Simulation summary

| Crystal | Space group | Method | Cell volume per atom [A^3/atom] |
|---|---|---|---|
| Ti4N3Cl2 | P-3m1 | vdW-DF3-opt2 | 12.3 |